Formula & Space group & Case & Theory & Remark & Largest persistent d-electron local moment in the paramagnet [μB] & Maximum equal-time d-shell moment [μB] \\
\hline
LiNbO3-type MgTiO3 & - & - & PBEsol+DMFT & - & 0.032 & 1.173 \\
Sr2CoZnO2Se2 & P3m1 & -1.5% uniaxial strain along [11-20] & PBEsol+DMFT & not the ground state & 2.836 & 2.869 \\